According to r2SCAN+rVV10, C₁₁H₈AuCl₂N (No. 9) has an avg. Bader vol. (N) of 11.4 Å3, an avg. Bader vol. (H) of 6.1 Å3, an avg. Bader vol. (Au) of 19.6 Å3, an avg. Bader vol. (C) of 10.6 Å3 and an avg. Bader vol. (Cl) of 30.4 Å3. At the r2SCAN level, Lu₃CmS₆ (No. 11) shows an avg. Bader vol. (Lu) of 13.8 Å3, a mean Bader volume per curium atom of 19.0 Å3 and an avg. Bader vol. (S) of 27.2 Å3. According to r2SCAN, TaCuSi (No. 62) has an avg. Bader vol. (Ta) of 14.4 Å3, an avg. Bader vol. (Cu) of 12.2 Å3 and an avg. Bader vol. (Si) of 14.7 Å3. According to r2SCAN+U, CuNiF₄ (No. 14) has an avg. Bader vol. (Cu) of 9.0 Å3, an avg. Bader vol. (Ni) of 8.8 Å3 and an avg. Bader vol. (F) of 12.3 Å3. According to r2SCAN+U+rVV10, FeC₄O₄·2H₂O (No. 148) has an avg. Bader vol. (Fe) of 9.7 Å3, an avg. Bader vol. (H) of 1.7 Å3, an avg. Bader vol. (C) of 8.1 Å3 and an avg. Bader vol. (O) of 16.8 Å3. According to r2SCAN, BaPa2N4 (Fd-3m) has an avg. Bader vol. (Ba) of 28.2 Å3, an avg. Bader vol. (Pa) of 17.7 Å3 and an avg. Bader vol. (N) of 17.0 Å3. According to r2SCAN, Sc₅HfIn₆ (No. 71) has an avg. Bader vol. (Sc) of 13.7 Å3, an avg. Bader vol. (Hf) of 20.8 Å3 and an avg. Bader vol. (In) of 29.3 Å3. At the r2SCAN+rVV10 level, RbGaS₂ (No. 15) shows an avg. Bader vol. (Rb) of 27.0 Å3, an avg. Bader vol. (Ga) of 12.4 Å3 and an avg. Bader vol. (S) of 32.1 Å3. At the r2SCAN+U level, Ba₂FePtO₆ (No. 225) shows an avg. Bader vol. (Ba) of 20.6 Å3, an avg. Bader vol. (Fe) of 7.5 Å3, an avg. Bader vol. (Pt) of 11.5 Å3 and an avg. Bader vol. (O) of 11.7 Å3. According to r2SCAN, Au5Sb (P4/mmm) has an avg. Bader vol. (Au) of 19.0 Å3 and an avg. Bader vol. (Sb) of 19.1 Å3. At the r2SCAN level, Rb₂AgSc₃F₁₂ (No. 166) shows an avg. Bader vol. (Rb) of 30.5 Å3, an avg. Bader vol. (Ag) of 20.1 Å3, an avg. Bader vol. (Sc) of 8.0 Å3 and an avg. Bader vol. (F) of 16.7 Å3. At the r2SCAN level, Hf₂Cr₂Si₂C (No. 12) shows an avg. Bader vol. (Hf) of 13.4 Å3, an avg. Bader vol. (Cr) of 11.1 Å3, an avg. Bader vol. (Si) of 18.3 Å3 and an avg. Bader vol. (C) of 12.5 Å3. At the r2SCAN+U level, K₂VBr₂F₄ (No. 69) shows an avg. Bader vol. (K) of 20.6 Å3, an avg. Bader vol. (V) of 7.3 Å3, an avg. Bader vol. (Br) of 42.1 Å3 and an avg. Bader vol. (F) of 16.8 Å3. According to r2SCAN, Sr₂CdPtO₆ (No. 14) has an avg. Bader vol. (Sr) of 16.2 Å3, an avg. Bader vol. (Cd) of 13.4 Å3, an avg. Bader vol. (Pt) of 11.2 Å3 and an avg. Bader vol. (O) of 13.2 Å3. According to r2SCAN+rVV10, AgAlGeSe₄ (No. 82) has an avg. Bader vol. (Ag) of 22.7 Å3, an avg. Bader vol. (Al) of 6.4 Å3, an avg. Bader vol. (Ge) of 15.7 Å3 and an avg. Bader vol. (Se) of 33.3 Å3. At the r2SCAN+U level, Sr₂TiMoO₆ (No. 47) shows an avg. Bader vol. (Sr) of 15.9 Å3, an avg. Bader vol. (Ti) of 6.7 Å3, an avg. Bader vol. (Mo) of 9.9 Å3 and an avg. Bader vol. (O) of 12.6 Å3. At the r2SCAN+rVV10 level, Cs₃HICl (No. 11) shows an avg. Bader vol. (Cs) of 39.9 Å3, an avg. Bader vol. (H) of 17.8 Å3, an avg. Bader vol. (I) of 63.5 Å3 and an avg. Bader vol. (Cl) of 38.4 Å3. According to r2SCAN+rVV10, Cs₂LiMnS₄ (No. 70) has an avg. Bader vol. (Cs) of 38.5 Å3, an avg. Bader vol. (Li) of 3.4 Å3, an avg. Bader vol. (Mn) of 10.2 Å3 and an avg. Bader vol. (S) of 35.3 Å3. According to r2SCAN, Mg₂NiPt (No. 139) has an avg. Bader vol. (Mg) of 5.2 Å3, an avg. Bader vol. (Ni) of 18.3 Å3 and an avg. Bader vol. (Pt) of 29.8 Å3. At the r2SCAN level, Na₂Sc(CO₃)(PO₄) (No. 11) shows an avg. Bader vol. (Na) of 8.8 Å3, an avg. Bader vol. (Sc) of 8.6 Å3, an avg. Bader vol. (C) of 3.4 Å3, an avg. Bader vol. (P) of 2.8 Å3 and an avg. Bader vol. (O) of 17.0 Å3. At the r2SCAN level, Ba₂CaPt₄In₃ (No. 115) shows an avg. Bader vol. (Ba) of 27.0 Å3, an avg. Bader vol. (Ca) of 14.0 Å3, an avg. Bader vol. (Pt) of 30.3 Å3 and an avg. Bader vol. (In) of 21.5 Å3. According to r2SCAN, Ca₃Zn₄Si₂ (No. 12) has an avg. Bader vol. (Ca) of 14.2 Å3, an avg. Bader vol. (Zn) of 22.1 Å3 and an avg. Bader vol. (Si) of 29.0 Å3. At the r2SCAN+U+rVV10 level, K₃Mn₂Br₈ (No. 166) shows an avg. Bader vol. (K) of 23.7 Å3, an avg. Bader vol. (Mn) of 13.8 Å3 and an avg. Bader vol. (Br) of 41.9 Å3. According to r2SCAN+rVV10, Ag₂ICl₄ (No. 12) has an avg. Bader vol. (Ag) of 18.5 Å3, an avg. Bader vol. (I) of 37.6 Å3 and an avg. Bader vol. (Cl) of 26.9 Å3.